Relaxed structures from a DFT study of these cases:
- an O vacancy with added 2 H near the interface of SiO2 on Si0.75Ge0.25(001) strained to Si
- an O vacancy near the interface of SiO2 on Si0.75Ge0.25(001) strained to Si

They can include metastable forms and reference structures, such as a clean host or a free molecule. Learned potentials proposed many of the starting structures, and made any amorphous part.

A periodic cell (Ge20H8O68Si113, charge +2), relaxed in r2SCAN:
209
Lattice="10.8886 0 0 0 10.8886 0 0.5327 0.1803 30.2467" pbc="T T T"
O 8.343 2.716 0.248
O 2.82 8.212 0.157
Si 4.409 4.12 0.595
Si 1.663 7.111 0.565
Si 3.942 9.337 0.607
Si 1.282 1.282 0.673
Si 7.258 1.573 0.731
Si 7.45 7.382 0.729
Si 9.143 9.112 0.708
Si 9.461 3.791 0.808
Si 2.826 5.426 1.836
Si 5.589 8.214 1.93
Si 2.828 0.055 1.959
Si 5.683 2.777 2.036
Si 8.323 5.535 1.951
Si 0.094 8.216 1.951
Si 8.303 10.857 2.083
Si 0.069 2.621 2.162
Si 4.207 6.792 3.235
Si 4.219 1.416 3.303
Si 1.511 4.088 3.299
Si 1.472 9.567 3.314
Si 6.999 4.161 3.367
Si 9.701 6.819 3.353
Si 6.86 9.563 3.389
Si 9.621 1.298 3.489
Si 2.881 2.773 4.71
Ge 5.541 5.468 4.736
Si 2.872 8.187 4.655
Si 8.302 8.198 4.711
Ge 5.514 0.04 4.781
Si 8.311 2.773 4.777
Ge 0.145 5.428 4.75
Ge 0.129 10.834 4.833
Ge 1.521 1.407 6.136
Si 4.2 4.098 6.139
Ge 1.532 6.849 6.117
Ge 6.947 6.851 6.136
Si 4.161 9.52 6.125
Ge 6.933 1.422 6.164
Si 9.668 4.079 6.162
Si 9.618 9.493 6.176
Si 8.309 5.444 7.532
Si 2.87 5.464 7.543
Si 5.544 8.211 7.533
Si 11.011 8.172 7.546
Si 2.852 10.89 7.542
Si 11.016 2.742 7.562
Si 5.554 2.778 7.56
Si 8.298 10.9 7.551
Si 4.189 1.403 8.873
Si 9.641 1.385 8.912
Si 1.518 4.085 8.886
Si 6.957 4.099 8.906
Si 4.202 6.848 8.902
Si 9.651 6.81 8.883
Si 1.486 9.534 8.893
Si 6.921 9.55 8.888
Si 8.289 8.178 10.242
Si 8.302 2.749 10.318
Si 2.883 2.763 10.293
Ge 11.007 5.419 10.286
Ge 5.566 5.46 10.304
Si 2.859 8.22 10.301
Ge 5.539 10.932 10.286
Ge 11.003 10.887 10.317
Si 9.593 9.501 11.648
Ge 1.54 1.4 11.698
Ge 6.889 1.432 11.734
Si 4.227 4.083 11.71
Si 9.666 4.067 11.71
Ge 1.519 6.804 11.675
Ge 6.955 6.852 11.707
Si 4.184 9.592 11.693
Si 10.938 8.127 13.006
Si 8.23 10.839 13.032
Si 11.052 2.742 13.105
Si 8.296 5.411 13.085
Si 2.919 5.455 13.092
Si 5.561 8.27 13.056
Si 5.532 2.799 13.214
Si 2.895 10.95 13.155
Si 9.6 1.319 14.295
Si 1.445 9.474 14.271
Si 1.584 4.093 14.45
Si 9.599 6.8 14.424
Si 4.244 6.917 14.405
Si 6.888 9.56 14.496
Si 4.189 1.452 14.639
Si 6.961 4.15 14.554
Si 10.935 10.76 15.573
Si 2.785 8.223 15.703
Si 8.344 2.641 15.785
Ge 11.008 5.439 15.754
Si 8.282 8.169 15.805
Ge 5.724 5.778 15.886
Ge 5.606 10.961 16.019
Si 3.033 3.033 16.056
O 1.084 0.906 16.305
Si 10.079 3.643 16.975
Si 1.684 6.644 17.019
Si 3.982 9.601 17.14
Si 9.526 9.646 17.056
Si 4.544 4.338 17.241
H 2.732 5.624 17.231
Si 7.422 1.084 17.314
Si 0.78 2.007 17.462
O 2.273 2.658 17.505
Ge 6.997 7.118 17.532
O 8.463 10.757 17.6
O 5.81 3.4 17.723
H 3.062 10.497 17.897
H 9.732 4.058 18.341
O 10.126 8.894 18.372
H 3.968 4.845 18.506
O 1.182 7.129 18.49
Si 5.397 8.527 18.625
O 11.135 1.201 18.752
O 7.292 1.759 18.806
Si 6.648 3.219 19.095
O 9.656 6.404 19.246
Si 10.719 7.636 19.212
O 7.743 4.402 19.294
Si 8.091 5.988 19.44
O 6.01 9.823 19.44
O 4.777 7.512 19.756
Si 10.901 1.25 20.357
O 5.685 3.231 20.369
O 11.124 8.148 20.681
O 9.328 1.183 20.756
O 0.642 2.643 20.839
O 4.703 0.833 20.868
Si 5.663 10.427 20.918
O 7.745 6.401 20.974
O 0.715 10.804 20.967
O 3.214 2.962 21.198
Si 4.698 2.385 21.335
Si 4.555 7.697 21.363
O 1.58 4.997 21.59
Si 10.965 9.459 21.619
O 7.041 10.884 21.601
O 3.031 7.291 21.699
O 4.893 9.245 21.726
Si 1.749 3.374 21.754
O 9.37 9.687 21.824
Si 8.604 0.225 21.854
O 5.519 6.729 22.214
Si 7.014 6.158 22.409
Si 2.318 6.095 22.523
O 5.271 2.556 22.838
O 7 4.585 22.814
O 0.797 9.204 23.032
O 8.78 0.902 23.301
O 1.472 2.854 23.254
O 3.464 5.259 23.307
O 1.337 6.712 23.641
O 7.698 6.992 23.613
Si 6.217 3.506 23.748
H 1.931 3.25 24.001
Si 0.667 8.078 24.181
O 10.02 7.763 24.481
O 7.211 2.56 24.597
Si 8.087 1.205 24.716
O 5.328 4.327 24.827
Si 3.924 5.114 24.838
Si 8.588 7.239 24.938
O 7.165 10.819 25.152
O 2.748 4.21 25.51
O 4.068 6.558 25.541
O 1.357 8.607 25.526
O 8.727 5.829 25.746
O 9.289 1.455 25.771
O 7.965 8.381 25.915
O 5.438 8.832 25.929
Si 6.879 9.562 26.138
H 2.834 10.599 26.074
O 0.753 2.7 26.363
Si 4.547 7.661 26.625
Si 2.155 9.437 26.654
Si 2.031 3.58 26.807
Si 10.154 2.254 26.861
O 9.373 3.632 27.233
Si 8.973 5.207 27.215
O 3.257 8.397 27.279
O 3.11 2.637 27.556
O 5.291 4.173 27.633
O 6.918 10.182 27.648
O 1.627 4.8 27.786
O 5.409 6.854 27.752
O 1.119 9.967 27.792
O 10.177 6.059 27.929
O 5.375 1.47 27.954
O 10.369 1.214 28.103
O 7.611 5.373 28.066
Si 4.564 2.841 28.217
Si 6.026 5.465 28.304
Si 6.155 0.254 28.691
Si 0.588 5.554 28.753
Si 11.03 10.783 28.778
O 9.91 9.762 29.389
O 1.394 6.755 29.488
H 7.692 7.329 29.545
O 5.1 10.235 29.533
O 7.225 0.953 29.685
O 4.41 3.133 29.816
O 10.941 4.488 29.846
H 2.336 2.398 29.923
O 5.765 5.384 29.92
O 0.938 0.339 30.122

A periodic cell (Ge20H8O68Si113, charge +2), relaxed in r2SCAN:
209
Lattice="10.8886 0 0 0 10.8886 0 0.5327 0.1803 30.2467" pbc="T T T"
O 2.832 8.194 0.149
O 8.355 2.702 0.246
Si 4.42 4.112 0.598
Si 1.671 7.099 0.559
Si 3.956 9.318 0.596
Si 1.291 1.264 0.667
Si 7.27 1.56 0.728
Si 7.463 7.363 0.72
Si 9.151 9.095 0.702
Si 9.473 3.775 0.806
Si 2.834 5.413 1.831
Si 2.843 0.038 1.946
Si 8.337 5.52 1.944
Si 0.105 8.204 1.945
Si 5.602 8.195 1.919
Si 5.697 2.765 2.033
Si 8.315 10.84 2.077
Si 0.085 2.606 2.155
Si 4.222 6.774 3.226
Si 4.234 1.397 3.291
Si 1.525 4.07 3.292
Si 9.717 6.802 3.344
Si 1.489 9.551 3.304
Si 7.018 4.145 3.36
Si 6.873 9.543 3.377
Si 9.638 1.279 3.478
Si 2.889 8.168 4.642
Si 2.897 2.752 4.697
Ge 0.161 5.409 4.741
Ge 5.558 5.449 4.725
Si 8.316 8.18 4.7
Si 8.33 2.754 4.764
Ge 0.146 10.816 4.822
Ge 5.528 10.908 4.768
Ge 1.54 1.385 6.124
Ge 6.951 1.401 6.145
Si 4.223 4.071 6.121
Ge 1.554 6.826 6.104
Ge 6.965 6.83 6.124
Si 4.179 9.497 6.112
Si 9.687 4.057 6.15
Si 9.635 9.473 6.162
Si 0.147 2.721 7.549
Si 5.573 2.752 7.542
Si 2.898 5.438 7.522
Si 8.328 5.421 7.517
Si 0.141 8.149 7.525
Si 5.562 8.189 7.521
Si 2.869 10.866 7.527
Si 8.314 10.883 7.531
Si 4.213 1.371 8.855
Si 9.658 1.362 8.894
Si 1.553 4.058 8.863
Si 6.976 4.072 8.885
Si 4.226 6.817 8.886
Si 9.676 6.785 8.864
Si 1.503 9.507 8.873
Si 6.941 9.531 8.869
Si 8.315 8.161 10.213
Si 2.908 2.729 10.271
Si 8.321 2.73 10.299
Ge 5.594 5.431 10.288
Ge 11.049 5.4 10.255
Si 2.873 8.184 10.275
Ge 5.555 10.9 10.275
Ge 11.015 10.857 10.293
Si 9.617 9.468 11.635
Ge 1.559 1.358 11.666
Ge 6.91 1.406 11.712
Si 9.713 4.047 11.666
Si 4.248 4.053 11.685
Ge 1.536 6.787 11.672
Ge 6.993 6.833 11.675
Si 4.2 9.537 11.668
Si 8.391 5.435 13.031
Si 10.956 8.109 13.018
Si 5.576 8.213 13.033
Si 8.246 10.806 13.003
Si 11.073 2.706 13.064
Si 2.937 5.42 13.067
Si 2.886 10.877 13.116
Si 5.553 2.775 13.187
Si 9.639 1.271 14.254
Si 1.456 9.427 14.318
Si 1.575 4.077 14.414
Si 7.064 4.156 14.432
Si 4.274 6.849 14.399
Si 9.644 6.8 14.478
Si 6.899 9.516 14.454
Si 4.162 1.386 14.552
Si 10.934 10.745 15.608
Si 8.396 2.644 15.687
Si 2.817 8.135 15.717
Ge 11.077 5.421 15.803
Ge 5.835 5.735 15.823
Si 8.277 8.188 15.836
Ge 5.59 10.916 15.925
Si 2.991 2.956 15.964
O 1.076 0.929 16.3
H 5.85 2.803 16.374
Si 4.911 3.882 16.818
Si 10.069 3.632 16.977
Si 1.758 6.596 17.13
Si 3.977 9.592 17.1
Si 9.441 9.738 17.116
Si 7.325 1.172 17.179
Si 0.794 2.025 17.471
O 2.283 2.698 17.458
H 2.804 5.637 17.579
Ge 6.956 7.131 17.55
O 8.394 10.896 17.621
H 3.034 10.515 17.794
H 9.622 4.035 18.317
O 5.138 3.94 18.437
O 6.934 1.973 18.545
O 1.096 7.268 18.457
O 9.978 8.978 18.459
Si 5.344 8.549 18.64
O 11.201 1.195 18.765
Si 6.429 3.353 19.235
O 9.614 6.428 19.229
Si 10.636 7.699 19.223
O 7.641 4.438 19.27
Si 8.052 6.005 19.456
O 5.927 9.852 19.463
O 4.737 7.521 19.764
Si 10.943 1.242 20.366
O 9.356 1.191 20.729
O 5.918 3.055 20.711
O 11.052 8.16 20.708
O 0.712 2.62 20.855
O 7.769 6.359 21.019
Si 5.657 10.399 20.98
O 0.733 10.792 20.991
O 4.657 0.773 21.07
O 3.297 2.981 21.254
Si 4.561 7.657 21.382
Si 4.733 2.326 21.533
O 1.61 4.976 21.608
O 7.068 10.882 21.564
O 3.032 7.284 21.733
Si 10.966 9.467 21.663
Si 1.808 3.358 21.779
O 4.969 9.173 21.793
Si 8.613 0.279 21.86
O 9.39 9.751 21.927
O 5.507 6.631 22.183
Si 7.009 6.107 22.44
Si 2.328 6.077 22.55
O 7.005 4.546 22.892
O 5.201 2.526 23.072
O 0.829 9.179 23.054
O 8.72 1.033 23.275
O 1.518 2.829 23.274
O 3.474 5.253 23.343
O 7.655 6.983 23.636
O 1.33 6.68 23.661
Si 6.213 3.514 23.873
H 1.982 3.22 24.022
Si 0.662 8.048 24.195
O 10.003 7.747 24.446
Si 8.089 1.227 24.74
O 7.207 2.584 24.744
O 5.357 4.412 24.915
Si 3.922 5.138 24.878
Si 8.579 7.227 24.938
O 7.198 10.803 25.132
O 2.763 4.201 25.532
O 4.018 6.594 25.562
O 1.326 8.555 25.563
O 8.735 5.817 25.742
O 9.324 1.425 25.768
O 7.978 8.371 25.926
O 5.452 8.834 25.933
H 2.787 10.585 26.01
Si 6.897 9.559 26.132
O 0.761 2.693 26.377
Si 4.545 7.681 26.639
Si 2.139 9.434 26.645
Si 2.038 3.57 26.823
Si 10.162 2.243 26.867
O 9.368 3.617 27.228
Si 8.972 5.194 27.212
O 3.269 8.44 27.293
O 3.11 2.621 27.574
O 5.282 4.167 27.65
O 6.938 10.191 27.637
O 1.636 4.795 27.794
O 5.403 6.852 27.754
O 1.119 9.982 27.787
O 10.175 6.042 27.931
O 5.38 1.463 27.96
O 10.365 1.216 28.12
O 7.606 5.366 28.057
Si 4.565 2.83 28.23
Si 6.022 5.462 28.305
Si 6.166 0.246 28.687
Si 0.589 5.545 28.753
Si 11.027 10.779 28.783
O 9.911 9.747 29.382
O 1.392 6.751 29.485
H 7.709 7.309 29.535
O 5.118 10.213 29.522
O 7.234 0.942 29.684
O 4.416 3.118 29.83
O 10.952 4.475 29.845
H 2.34 2.369 29.905
O 5.771 5.379 29.923
O 0.932 0.32 30.133

A periodic cell (Ge20H8O68Si113), relaxed in r2SCAN:
209
Lattice="10.8886 0 0 0 10.8886 0 0.5327 0.1803 30.2467" pbc="T T T"
O 8.332 2.711 0.245
O 2.819 8.201 0.153
Si 4.408 4.113 0.63
Si 1.664 7.102 0.595
Si 3.937 9.324 0.632
Si 1.287 1.286 0.708
Si 9.149 9.107 0.744
Si 7.254 1.567 0.761
Si 9.447 3.782 0.833
Si 7.455 7.384 0.757
Si 2.82 5.417 1.844
Si 5.585 8.21 1.942
Si 2.828 0.045 1.972
Si 8.324 5.529 1.962
Si 0.1 8.205 1.964
Si 5.685 2.771 2.05
Si 8.297 10.853 2.094
Si 0.05 2.612 2.177
Si 4.217 1.409 3.326
Si 1.505 4.077 3.317
Si 4.207 6.781 3.258
Si 1.471 9.559 3.342
Si 7.001 4.156 3.393
Si 9.701 6.81 3.372
Si 6.856 9.557 3.408
Si 9.616 1.283 3.519
Si 2.88 2.767 4.711
Ge 5.537 5.452 4.743
Si 2.872 8.179 4.652
Si 8.3 8.191 4.709
Ge 5.511 0.029 4.79
Si 8.312 2.763 4.779
Ge 0.141 5.417 4.758
Ge 0.128 10.826 4.841
Ge 1.533 6.844 6.128
Ge 6.947 6.845 6.145
Si 4.155 9.508 6.14
Ge 1.522 1.402 6.151
Ge 6.932 1.419 6.178
Si 4.194 4.086 6.158
Si 9.663 4.067 6.178
Si 9.613 9.482 6.19
Si 8.304 5.436 7.524
Si 2.866 5.457 7.536
Si 5.545 8.201 7.526
Si 11.005 8.163 7.537
Si 2.848 10.883 7.535
Si 8.296 10.891 7.543
Si 11.015 2.733 7.556
Si 5.551 2.767 7.556
Si 4.187 1.391 8.88
Si 9.639 1.376 8.916
Si 1.513 4.08 8.89
Si 6.952 4.092 8.91
Si 4.199 6.841 8.905
Si 9.648 6.8 8.886
Si 1.479 9.527 8.895
Si 6.918 9.544 8.892
Si 8.288 8.172 10.225
Si 8.3 2.743 10.3
Si 2.88 2.756 10.273
Ge 5.56 5.449 10.288
Ge 11 5.408 10.271
Si 2.856 8.215 10.28
Ge 5.535 10.921 10.273
Ge 10.997 10.877 10.304
Si 9.588 9.492 11.645
Ge 1.536 1.395 11.691
Ge 6.89 1.421 11.727
Si 4.221 4.074 11.704
Si 9.66 4.059 11.707
Ge 1.514 6.8 11.664
Ge 6.951 6.845 11.696
Si 4.179 9.583 11.689
Si 10.935 8.119 12.985
Si 5.557 8.26 13.029
Si 8.229 10.833 13.016
Si 11.048 2.735 13.081
Si 8.29 5.405 13.061
Si 2.913 5.45 13.067
Si 2.89 10.943 13.132
Si 5.527 2.788 13.189
Si 9.6 1.312 14.285
Si 1.434 9.472 14.258
Si 1.576 4.092 14.433
Si 9.591 6.794 14.407
Si 4.238 6.914 14.386
Si 6.955 4.143 14.533
Si 6.878 9.552 14.479
Si 4.183 1.447 14.626
Si 10.928 10.754 15.557
Ge 10.998 5.435 15.728
Si 2.778 8.218 15.678
Si 8.333 2.636 15.758
Si 8.272 8.163 15.78
Ge 5.716 5.766 15.858
Si 3.024 3.028 16.027
Ge 5.598 10.954 15.996
O 1.083 0.872 16.328
Si 10.071 3.633 16.948
Si 1.672 6.64 16.988
Si 9.511 9.64 17.029
Si 3.976 9.59 17.124
Si 4.529 4.337 17.211
H 2.718 5.622 17.22
Si 7.414 1.078 17.286
Si 0.776 2.007 17.444
O 2.268 2.656 17.49
Ge 6.986 7.11 17.511
O 8.459 10.756 17.594
O 5.787 3.395 17.716
H 3.064 10.48 17.899
H 9.722 4.043 18.317
O 10.104 8.892 18.361
H 3.96 4.843 18.482
O 1.169 7.127 18.468
Si 5.389 8.512 18.602
O 11.14 1.23 18.764
O 7.28 1.752 18.788
Si 6.636 3.211 19.073
O 9.647 6.396 19.245
Si 10.706 7.631 19.183
O 7.727 4.394 19.293
Si 8.076 5.985 19.416
O 6.006 9.802 19.44
O 4.769 7.503 19.752
Si 10.891 1.248 20.357
O 5.68 3.215 20.361
O 11.116 8.139 20.66
O 9.316 1.172 20.755
O 4.696 0.817 20.869
O 0.622 2.628 20.89
Si 5.656 10.409 20.907
O 7.741 6.388 20.967
O 0.701 10.795 20.962
O 3.206 2.942 21.197
Si 4.695 2.372 21.324
Si 4.552 7.686 21.353
O 1.58 4.98 21.609
Si 10.954 9.444 21.599
O 7.03 10.868 21.604
O 3.03 7.276 21.703
O 4.885 9.233 21.727
Si 8.594 0.21 21.848
Si 1.75 3.358 21.775
O 9.359 9.672 21.815
O 5.516 6.721 22.212
Si 7.013 6.149 22.399
Si 2.318 6.085 22.532
O 5.264 2.547 22.831
O 6.992 4.577 22.812
O 0.786 9.189 23.015
O 8.775 0.88 23.3
O 1.501 2.845 23.283
O 3.461 5.253 23.321
O 1.331 6.706 23.643
O 7.696 6.977 23.612
Si 6.211 3.494 23.743
H 1.952 3.259 24.026
Si 0.659 8.075 24.175
O 10.012 7.761 24.476
O 7.208 2.545 24.584
Si 8.088 1.194 24.717
O 5.323 4.308 24.828
Si 3.924 5.105 24.853
Si 8.582 7.23 24.941
O 7.167 10.809 25.16
O 2.743 4.211 25.526
O 4.08 6.552 25.542
O 1.354 8.613 25.512
O 8.731 5.824 25.748
O 9.297 1.458 25.757
O 7.957 8.375 25.913
O 5.434 8.828 25.946
H 2.836 10.586 26.084
Si 6.876 9.559 26.158
O 0.755 2.697 26.377
Si 4.546 7.651 26.641
Si 2.145 9.429 26.661
Si 2.032 3.576 26.832
Si 10.153 2.246 26.869
O 9.364 3.624 27.223
Si 8.976 5.202 27.225
O 3.242 8.378 27.273
O 3.119 2.631 27.561
O 5.295 4.164 27.637
O 6.918 10.182 27.659
O 1.628 4.795 27.804
O 5.405 6.841 27.76
O 1.098 9.958 27.78
O 10.186 6.047 27.924
O 5.374 1.458 27.962
O 10.356 1.196 28.094
O 7.608 5.372 28.061
Si 4.57 2.833 28.238
Si 6.025 5.453 28.327
Si 6.151 0.246 28.72
Si 0.585 5.545 28.782
Si 11.029 10.776 28.796
O 9.918 9.76 29.411
O 1.388 6.746 29.505
O 5.095 10.217 29.539
H 7.702 7.336 29.568
O 7.221 0.949 29.698
O 4.421 3.13 29.826
O 10.921 4.469 29.846
O 5.766 5.371 29.932
H 2.345 2.42 29.975
O 0.969 0.354 30.098

A periodic cell (Ge20H8O68Si113), relaxed in r2SCAN:
209
Lattice="10.8886 0 0 0 10.8886 0 0.5327 0.1803 30.2467" pbc="T T T"
O 8.33 2.713 0.244
O 2.817 8.203 0.15
Si 4.411 4.114 0.634
Si 1.663 7.104 0.595
Si 3.936 9.326 0.633
Si 1.289 1.291 0.712
Si 9.15 9.111 0.749
Si 7.254 1.569 0.764
Si 9.445 3.785 0.831
Si 7.457 7.388 0.761
Si 2.82 5.419 1.845
Si 5.585 8.213 1.945
Si 2.829 0.048 1.975
Si 8.326 5.532 1.965
Si 0.102 8.207 1.967
Si 5.687 2.773 2.056
Si 8.297 10.857 2.098
Si 0.049 2.617 2.177
Si 4.218 1.412 3.331
Si 1.505 4.08 3.32
Si 4.208 6.784 3.261
Si 1.472 9.562 3.346
Si 7.003 4.16 3.398
Si 9.703 6.813 3.377
Si 6.856 9.561 3.413
Si 9.616 1.289 3.523
Si 2.88 2.771 4.716
Ge 5.538 5.457 4.747
Si 2.873 8.183 4.658
Si 8.301 8.196 4.714
Ge 5.513 0.033 4.796
Si 8.313 2.767 4.785
Ge 0.144 5.422 4.764
Ge 0.129 10.832 4.844
Ge 1.536 6.849 6.136
Si 4.156 9.512 6.146
Ge 1.523 1.407 6.157
Ge 6.933 1.423 6.186
Si 4.193 4.093 6.163
Si 9.664 4.072 6.185
Ge 6.948 6.851 6.151
Si 9.614 9.489 6.194
Si 8.305 5.442 7.531
Si 2.869 5.463 7.547
Si 5.546 8.206 7.534
Si 11.007 8.17 7.542
Si 2.849 10.887 7.542
Si 11.017 2.738 7.564
Si 5.55 2.774 7.56
Si 8.299 10.897 7.553
Si 4.186 1.399 8.884
Si 9.642 1.382 8.927
Si 1.513 4.085 8.901
Si 6.951 4.099 8.917
Si 4.203 6.847 8.918
Si 9.651 6.808 8.891
Si 1.481 9.532 8.903
Si 6.918 9.549 8.9
Si 8.29 8.175 10.232
Si 2.882 2.761 10.284
Si 8.299 2.751 10.307
Ge 10.999 5.417 10.28
Ge 5.565 5.455 10.304
Si 2.856 8.22 10.291
Ge 5.535 10.931 10.277
Ge 11.004 10.885 10.315
Si 9.593 9.494 11.648
Ge 1.544 1.401 11.708
Ge 6.888 1.431 11.733
Si 4.221 4.081 11.719
Si 9.652 4.072 11.715
Ge 1.517 6.801 11.678
Ge 6.965 6.846 11.714
Si 4.178 9.598 11.694
Si 10.936 8.122 12.992
Si 5.557 8.267 13.02
Si 8.232 10.84 13.011
Si 11.047 2.755 13.078
Si 8.298 5.408 13.102
Si 2.914 5.451 13.09
Si 5.53 2.796 13.204
Si 2.9 10.952 13.158
Si 9.599 1.332 14.271
Si 1.443 9.462 14.266
Si 9.618 6.798 14.441
Si 4.239 6.938 14.388
Si 1.557 4.099 14.457
Si 6.875 9.56 14.465
Si 6.942 4.147 14.571
Si 4.185 1.477 14.655
Si 10.927 10.767 15.52
Si 2.732 8.168 15.711
Si 8.347 2.638 15.769
Ge 11.056 5.492 15.813
Si 8.261 8.169 15.767
Ge 5.675 5.768 15.886
Ge 5.609 10.957 15.991
Si 3.012 3.067 16.061
O 1.079 0.854 16.332
Si 10.095 3.64 16.949
Si 2.074 6.293 16.958
Si 9.527 9.639 16.979
Si 3.971 9.58 17.089
Si 7.439 1.053 17.287
Si 4.38 4.468 17.289
Si 0.776 1.993 17.441
O 2.274 2.616 17.516
Ge 6.982 7.118 17.499
O 8.499 10.737 17.646
O 5.683 3.483 17.736
H 3.083 10.468 17.896
O 10.268 8.812 18.218
H 9.732 4 18.331
H 3.907 4.851 18.643
O 1.311 6.991 18.63
Si 5.382 8.52 18.571
O 11.125 1.221 18.762
O 7.226 1.771 18.754
Si 6.579 3.233 19.037
O 9.664 6.378 19.213
Si 10.705 7.605 19.17
O 7.706 4.394 19.268
H 1.964 6.925 19.347
Si 8.068 5.976 19.386
O 5.998 9.79 19.443
O 4.712 7.516 19.714
Si 10.873 1.25 20.348
O 5.681 3.212 20.373
O 11.123 8.148 20.628
O 9.299 1.164 20.751
O 4.685 0.81 20.876
O 0.605 2.627 20.894
O 7.772 6.383 20.949
Si 5.641 10.401 20.903
O 0.689 10.798 20.961
O 3.196 2.93 21.205
Si 4.692 2.368 21.323
Si 4.548 7.678 21.322
O 1.581 4.974 21.603
O 3.017 7.234 21.643
Si 10.943 9.449 21.59
O 7.015 10.851 21.61
O 4.861 9.221 21.717
Si 8.58 0.195 21.84
Si 1.741 3.345 21.775
O 9.345 9.652 21.78
O 5.523 6.71 22.16
Si 7.022 6.144 22.372
Si 2.327 6.067 22.537
O 5.256 2.545 22.834
O 6.992 4.575 22.793
O 0.777 9.172 22.996
O 8.783 0.84 23.299
O 1.482 2.853 23.287
O 3.478 5.252 23.321
O 1.349 6.709 23.64
O 7.689 6.976 23.592
Si 6.217 3.492 23.729
H 1.954 3.246 24.029
Si 0.655 8.07 24.171
O 10.011 7.74 24.458
O 7.228 2.544 24.555
Si 8.095 1.187 24.71
O 5.338 4.305 24.823
Si 3.938 5.098 24.857
Si 8.572 7.226 24.927
O 7.16 10.818 25.164
O 2.754 4.205 25.523
O 4.091 6.548 25.538
O 1.346 8.624 25.5
O 9.307 1.457 25.745
O 8.717 5.824 25.739
O 7.957 8.381 25.891
O 5.433 8.828 25.948
H 2.837 10.584 26.083
Si 6.874 9.562 26.158
O 0.759 2.7 26.374
Si 4.546 7.649 26.642
Si 2.14 9.429 26.658
Si 2.037 3.577 26.834
Si 10.156 2.247 26.863
O 9.361 3.624 27.208
Si 8.973 5.203 27.217
O 3.233 8.37 27.261
O 3.121 2.632 27.563
O 5.295 4.165 27.635
O 6.921 10.18 27.66
O 1.631 4.799 27.799
O 5.404 6.841 27.761
O 1.091 9.957 27.773
O 10.19 6.047 27.908
O 5.377 1.458 27.959
O 10.355 1.197 28.087
O 7.609 5.374 28.056
Si 4.574 2.832 28.241
Si 6.026 5.453 28.329
Si 6.153 0.245 28.723
Si 0.583 5.547 28.777
Si 11.029 10.78 28.795
O 9.921 9.767 29.415
O 1.385 6.747 29.503
O 5.093 10.217 29.536
H 7.704 7.338 29.572
O 7.221 0.95 29.7
O 4.428 3.13 29.827
O 10.912 4.47 29.835
O 5.77 5.37 29.932
H 2.352 2.43 29.986
O 0.98 0.363 30.087
